Computed values

According to r2SCAN with HSE06 band edges, vanadium substituting for Mo in BaMoO3(SeO3) (space group P2_1/c, No. 14) has a charge-state transition level (3+/1+) referenced to the VBM of 1.11 eV, a charge-state transition level (3+/1+) under the CBM of 3.31 eV, a charge-state transition level (1+/1−) referenced to the VBM of 1.82 eV and a charge-state transition level (1+/1−) under the CBM of 2.60 eV.
At the r2SCAN meta-GGA level, a neutral C-site vacancy (VC) in Ta4C3N (space group Pm-3m, No. 221) (C-rich growth conditions) shows a formation energy without structural relaxation of 0.49 eV and a change in total magnetic moment of 0.0 μB.
According to r2SCAN with HSE06 band edges, N substituting for O (N_O) in V2WO8 (space group Cm, No. 8) (Wyck. 2a, frac. coords. 0.9 0 0.11, most defect-favoring growth limit) has a formation energy with the Fermi level at midgap of 4.09 eV.
According to r2SCAN with HSE06 band edges, a Cd-site vacancy (VCd) in Cu2CdSnSe2S2 (space group Fmm2, No. 42) (in the growth limit that most favours this defect) has a formation energy with the Fermi level at midgap of 1.30 eV.
At the r2SCAN with HSE06 band edges level, F substituting for O (FO) in MgBeO2 (space group Pna2_1, No. 33) (Wyck. 4a, frac. coords. 0.11 0.15 0.43, most defect-favoring growth limit) (remark: further charges may be stable) shows a formation energy with the Fermi level at midgap of -0.75 eV.
According to HSE06 hybrid DFT, the (112) surface of InCrO4 (space group Cmcm) (ending in O over O, O, O and Cr, from the bulk band edges) has a conduction band minimum below the vacuum level of 5.2 eV.
At the HSE06 hybrid DFT level, a vacancy–vacancy defect pair (VZn–VZn) in ZnO shows a total magnetic moment in charge state -3 of 1 μB.
According to r2SCAN+rVV10 with HSE06 band edges, a P-on-In antisite (PIn) in Ba3In2P4 (space group C2/c, No. 15) has an emission FWHM at 300 K for electron capture in charge state +2 of 0.39 eV.
At the r2SCAN with HSE06 band edges level, N on O's site in Sn2O(SO4) (space group P-421c) (site 8e at 0.17 0.19 0.65) (remark: further charges may be stable) shows a charge-state transition level (1+/1−) referenced to the VBM of 1.13 eV and a charge-state transition level (1+/1−) under the CBM of 3.46 eV.
According to HSE06 hybrid DFT, a (001) slab of ziesite (Cu2V2O7) (Cu termination above O, from the bulk band edges) has a VBM depth below vacuum of 8.1 eV.
According to r2SCAN meta-GGA, HoPdIn(10-10) surface (space group P-62m, No. 189) (half a plane of HoPdIn termination above In) has a mean in-plane tensile surface stress of 0.9 N/m.
At the r2SCAN with HSE06 band edges level, a Hf-on-Ca antisite (HfCa) in CaHfTi2O7 (space group P-1, No. 2) (Wyckoff 2i, x = 0.25, y = 0.5, z = 0.5, growth conditions giving the defect its lowest formation energy) (remark: further charges may be stable) shows a formation energy in the +2 charge state with the Fermi level at the valence band maximum of -7.12 eV and a formation energy in the +1 charge state with the Fermi level at the valence band maximum of -3.35 eV.
At the r2SCAN meta-GGA level, dilute-limit Ag incorporation in Mn2Co2Al7 (space group C2/m, No. 12) (remark: it replaces Co) shows a solution energy E_sol at solute saturation of 0.05 eV and a solute relaxation volume of 8.4 Å³ per solute atom.
According to r2SCAN meta-GGA, CaMg2(SO4)3 (space group P63/m) has a nearest-neighbour S–O distance of 1.47 Å, a nearest-neighbour Mg–O distance of 2.02 Å and a nearest-neighbour Ca–O distance of 2.40 Å.
At the r2SCAN+U level, orthorhombic perovskite ScVO3 shows a mean atomic volume of 10 Å³/atom.
According to r2SCAN with HSE06 band edges, Ni substituting for Al (NiAl) in rhombohedral Al4C3 (6c site (0, 0, 0.29)) has a number of unpaired spins in charge state 0 of 3, a number of unpaired spins in charge state -1 of 2, a number of unpaired spins in charge state -2 of 1 and a number of unpaired spins in charge state -3 of 0.00.
At the r2SCAN meta-GGA level, Ruddlesden-Popper Ca3Ru2O7(110) surface (O (out of CaO) termination above Ca (out of CaO) and O) shows a μ_loc (topmost Ru atoms) of 1.08 μB.
According to r2SCAN meta-GGA, UCoAs2(101) surface (space group P4/nmm, No. 129) (As termination above CoAs) has a μ_loc (topmost Co atoms) of 1.10 μB and a μ_loc (topmost U atoms) of 2.22 μB.
According to DD-RSH-CAM, Ru in an interstitial position (Ru_i) in 4H-SiC has an emission linewidth at 300 K for hole capture by the +1 charge state of 0.46 eV.
According to r2SCAN with HSE06 band edges, S substituting for F (SF) in KBOF2 (space group P2_1/c, No. 14) (4e Wyckoff site, (x, y, z) = (0.09, 0.72, 0.37)) has a number of unpaired spins in charge state +3 of 0.00, a number of unpaired spins in charge state +2 of 1, a number of unpaired spins in charge state +1 of 0.00, a number of unpaired spins in charge state 0 of 1 and a number of unpaired spins in charge state -1 of 0.00.
At the HSE06 hybrid DFT level, an In–vacancy defect pair (InZn–VZn) in ZnSe (remark: the host may rearrange around In_Zn–v_Zn(+1)) shows a total magnetic moment in charge state +1 of 0 μB.
According to PBE0, a vacancy of O next to a vacancy of Zr in monoclinic ZrO2 (space group P21/c) has a charge-state transition level (2−/3−) referenced to the VBM of 5.35 eV.
According to HSE06 hybrid DFT, a Mg–vacancy defect pair (MgAl–VAl) in AlN (remark: Mg_Al–v_Al(+2) can rearrange into a lower defect; the host may rearrange around Mg_Al–v_Al(+2); Mg_Al–v_Al can rearrange into a lower defect; v_Al can rearrange into a lower defect) has a binding energy of the complex (Fermi energy at the valence band edge, isolated defects minus complex) of 0.53 eV.
At the r2SCAN with HSE06 band edges level, H in an interstitial position (H_i) in chalcopyrite AgInS2 (space group I-42d, No. 122) (in the growth limit that most favours this defect) shows a formation energy with the Fermi level at midgap of 1.04 eV.